Computed values

Zn-doped anatase TiO2 (1 Zn substituting for Ti and 1 interstitial Zn per 8 formula units), lowest-energy config. found, stress = 0, SG P1, ideal anatase axes, a ≤ b, single domain, const. strain, T = 0 K | DFT (LDA) (remark: the same calculation in r2SCAN+rVV10 missed its lab check; the cell is polar, so this may be a frozen ferroelectric's response) | dielectric constant along b between fields of ±1 MV/cm: 50.3 | polarization change ΔP along b under a field of 1 MV/cm applied in the stiffer sense: 4.24 μC cm⁻² | b-axis energy storage density (ESD) at 1 MV/cm in the stiffer sense: 2.11 J/cm³ | P_ind along b at 1 MV/cm (softer field polarity): 4.49 μC cm⁻² | stored energy density ∫E dP from 0 to 1 MV/cm along b, on the softer side of the P–E curve: 2.28 J/cm³
Zr-doped rutile TiO2 (4 Zr replacing Ti in 8 formula units), 1 SQS, zero stress, SG Cm, ideal rutile axes a ≤ b, single domain, 0 K, const. strain | DFT (LDA) (remark: the same calculation in r2SCAN+rVV10 missed its lab check; the cell is polar, so this may be a frozen ferroelectric's response; undoped rutile TiO2 comes out much too soft) | effective dielectric constant along the c axis over a ±1 MV/cm field range: 116 | dielectric polarization induced by a c-axis bias of 1 MV/cm of the stiffer polarity: 9.12 μC cm⁻² | energy storage density at 1 MV/cm in the stiffer direction along the c axis: 4.39 J/cm³ | change in c-axis polarization on applying 1 MV/cm along c with the softer polarity: 11.33 μC cm⁻² | c-axis energy storage density (ESD) at 1 MV/cm for the softer polarity: 5.62 J/cm³
Ca4Zr3O10 (Ruddlesden-Popper), stress-free, space group P21/c, the ideal Ruddlesden-Popper cell's axes a ≤ b, single domain at 0 K and fixed strain | DFT-PBEsol (remark: not checked against measurements; the Ruddlesden-Popper cell can't hold tilts that may lower it) | dielectric constant along b between fields of ±1 MV/cm: 28.2 | induced dipole moment per unit volume along b in a 1 MV/cm field: 2.41 μC cm⁻² | stored energy density U under an electric field of 1 MV/cm along b: 1.20 J/cm³
rutile-structured TiO2 with 2 aluminum substituted for titanium and 1 missing oxygen atom per 16 formula units, lowest-energy configuration found, (110) film coherently strained to RuO2, space group Cm, ideal rutile axes with a ≤ b, single domain at 0 K and constant strain | DFT-PBEsol (remark: the same calculation in r2SCAN+rVV10 missed its lab check; the rutile cell can't hold a distortion that may lower it; for one orientation of the dopants; the cell is polar, so this may be a frozen ferroelectric's response; undoped rutile TiO2 comes out much too soft) | cross-plane relative permittivity ε_r from the D–E chord between ±1 MV/cm: 63.0 | out-of-plane polarization change ΔP_⊥ under a field of 1 MV/cm applied in the stiffer sense: 5.36 μC cm⁻² | ESD (1 MV/cm, field normal to film, stiffer sense): 2.67 J/cm³
anatase TiO2 with 4 In for Ti and 4 Sb for Ti in 8 formula units, lowest arrangement found, stress-free, space group I-4m2, the ideal anatase cell's axes a ≤ b, single domain at 0 K and fixed strain | r²SCAN+rVV10 with PBEsol's Born charges and ε∞ (remark: this method missed its lab check) | dielectric constant along b between fields of ±1 MV/cm: 10.3 | induced dipole moment per unit volume along b in a 1 MV/cm field: 0.83 μC cm⁻² | stored energy density U under an electric field of 1 MV/cm along b: 0.41 J/cm³
perovskite SrTiO3:La,Al (1 La_Sr + 1 Al_Ti per 4 f.u.), 0% biaxially strained (001) film, most favorable arrangement found, P1 structure, a ≤ b in the pseudocubic setting, single-domain fixed-strain response at 0 K | DFT (LDA) (remark: the same calculation in r2SCAN+rVV10 missed its lab check; for one orientation of the dopants; the cell is polar, so this may be a frozen ferroelectric's response; omits the quantum motion that keeps real SrTiO3 non-polar) | cross-plane relative permittivity ε_r from the D–E chord between ±1 MV/cm: 53.8 | out-of-plane polarization change ΔP_⊥ under a field of 1 MV/cm applied in the stiffer sense: 4.61 μC cm⁻² | ESD (1 MV/cm, field normal to film, stiffer sense): 2.28 J/cm³
anatase TiO2 co-doped with 1 Ga and 1 V on Ti sites per 8 formula units, lowest-energy configuration found, relaxed to zero stress, space group P-42m, parent anatase axes with a ≤ b, single domain at 0 K and constant strain | DFT (LDA) (remark: the same calculation in r2SCAN+rVV10 missed its lab check) | dielectric constant along b between fields of ±1 MV/cm: 50.0 | induced dipole moment per unit volume along b in a 1 MV/cm field: 4.33 μC cm⁻² | stored energy density U under an electric field of 1 MV/cm along b: 2.16 J/cm³
rutile-structured TiO2 with 2 gallium substituted for titanium and 1 missing oxygen atom per 16 formula units, single-domain Cm phase, lowest-energy configuration sampled, clamped at its stress-free lattice, 0 K, parent rutile axes ordered a ≤ b | DFT (LDA) (remark: the same calculation in r2SCAN+rVV10 missed its lab check; functionals disagree on how polar it is; the cell is polar, so this may be a frozen ferroelectric's response; undoped rutile TiO2 comes out much too soft) | effective dielectric constant along the c axis over a ±1 MV/cm field range: 212 | dielectric polarization induced by a c-axis bias of 1 MV/cm of the stiffer polarity: 15.98 μC cm⁻² | energy storage density at 1 MV/cm in the stiffer direction along the c axis: 6.56 J/cm³ | change in c-axis polarization on applying 1 MV/cm along c with the softer polarity: 21.31 μC cm⁻² | c-axis energy storage density (ESD) at 1 MV/cm for the softer polarity: 8.34 J/cm³